{"formula": "Mg4AlInB12", "sg": "Immm", "xc": "PET-OMAD-S (machine-learned potential)", "transverse speed of sound in a polycrystal [km/s]": 4.817, "elastic Debye temperature [K]": 753.3}
{"formula": "TaWMoP3", "sg": "Amm2, No. 38", "xc": "DFT-LDA", "density of states within about 0.4 eV of the Fermi level [states/eV per atom]": 0.411}
{"formula": "PtBiSb", "sg": "R3", "xc": "SevenNet-l3i5 (machine-learned potential)", "energy of formation [eV per atom]": -0.35}
{"formula": "HfWMo2SeTe7", "sg": "Pm, No. 6", "xc": "GGA-PBE", "remark": "doubtful: it includes the strain energy of another functional's geometry", "energy of formation [eV per atom]": -0.32}
{"formula": "TiCoNiSi6", "sg": "I4mm, No. 107", "case": "(100) slab, 7.2-Å-thick slab", "xc": "DFT-LDA", "density of states within about 0.2 eV of the Fermi level [states/eV per atom]": 0.425}
{"formula": "CuAg3Br4", "sg": "P-43m, No. 215", "xc": "r2SCAN+D4", "bulk modulus [GPa]": 38}
{"formula": "alpha-SnO", "sg": "P4/nmm", "case": "Bi substituting for Sn, 1 in 16", "xc": "rev-vdW-DF2", "substitution energy [eV]": 1.41}
{"formula": "TaNb3C4", "sg": "Pm-3m, No. 221", "case": "neutral niobium vacancy (V_{Nb}), supercell size: 32 atoms", "xc": "GGA-PBEsol", "remark": "doubtful: the k-mesh, or the interpolation on it, may be too coarse", "density of states within about 0.4 eV of the Fermi level [states/eV per atom]": 0.334}
{"formula": "Pt3Pd3GeSi2", "sg": "Amm2, No. 38", "case": "cadmium-on-palladium substitution (Cd_{Pd}) (11-fold site), dopant: Cd, 11.1%", "xc": "GGA-PBEsol", "lattice constant a [Å]": 3.463, "lattice constant b [Å]": 11.44, "lattice constant c [Å]": 6.644, "mean distance from the doped site to its 11 nearest neighbours [Å]": 2.823, "change in volume per atom [%]": 1.187}
{"formula": "nickeline (nickel arsenide)", "case": "(11-20) slab, 3.6-Å-thick slab", "xc": "r²SCAN", "work function [eV]": 4.78}
{"formula": "Mo3ReS5TeSe2", "sg": "Pm, No. 6", "xc": "DFT-LDA", "volume [Å³ per atom]": 18.4}
{"formula": "Ge3N4 (germanium nitride)", "sg": "I-43d, No. 220", "xc": "GGA-PBEsol", "lattice constant a [Å]": 6.838}
{"formula": "ZrSnO4", "sg": "I41/a, No. 88", "xc": "SevenNet-l3i5 (machine-learned potential)", "volume [Å³ per atom]": 11.9}
{"formula": "Hg2TeSe", "sg": "P-4m2", "case": "neutral Hg-on-Se antisite, 32-atom cell, from the pure elements", "xc": "GGA-PBEsol", "remark": "doubtful: it includes the strain energy of another functional's geometry", "defect formation energy [eV]": 1.46}
{"formula": "NiCo2S4 (nickel cobalt sulfide)", "sg": "I41/amd, No. 141", "case": "neutral sulfur vacancy (V_{S}), 28-atom supercell, referenced to the pure elements", "xc": "MACE-MPA-0 (machine-learned potential)", "defect formation energy [eV]": 1.98}
{"formula": "Y3Pd4", "sg": "R-3, No. 148", "xc": "revTPSS", "density of states within about 0.4 eV of the Fermi level [states/eV per atom]": 0.521}
{"formula": "ilmenite-type zinc metagermanate", "sg": "R-3, No. 148", "case": "indium-on-germanium substitution (In_{Ge}), 1 in every 8 substituted", "xc": "GGA-PBE", "substitution energy [eV]": 2.60}
{"formula": "Li2BiNbO6", "sg": "R-3", "case": "(11-20) surface, 5.1 Å film", "xc": "vdW-DF-cx", "ionization potential [eV]": 6.68}
{"formula": "CrSiS3", "case": "sheet", "xc": "GGA-PBE", "remark": "not the ground state", "electron affinity [eV]": 4.88}
{"formula": "GeSi2", "sg": "P1, No. 1", "case": "arsenic-on-germanium substitution (As_{Ge}) (next to 1 Ge and 3 Si), 1 in every 8 substituted", "xc": "PET-OMat-S (machine-learned potential)", "substitution energy [eV]": 0.26}
{"formula": "CdGeO3", "sg": "R-3c", "case": "(11-20) surface, 10.6 Å film", "xc": "HSE06@PBE", "remark": "doubtful: the cells may differ in a second way, such as a distortion that only some of them made, so their differences needn't come from the stated change", "electron affinity [eV]": 4.84}
{"formula": "GaAlNAs", "sg": "P3m1", "case": "(11-20) surface, 7.0 Å film", "xc": "MACE-MPA-0 (machine-learned potential)", "surface energy [J/m²]": 0.40}
{"formula": "PdNiGe2", "sg": "Pmn21, No. 31", "case": "(100) slab, 3.5-Å-thick slab", "xc": "DFT-LDA", "remark": "doubtful: it includes the strain energy of another functional's geometry", "surface energy [J/m²]": 1.55}
{"formula": "Ta3Ge5Si", "sg": "C2, No. 5", "case": "zirconium-on-tantalum substitution (Zr_{Ta}) (next to 7 Ge and 3 Si), 1 in every 9 substituted", "xc": "MACE-MPA-0 (machine-learned potential)", "substitution energy [eV]": -0.70}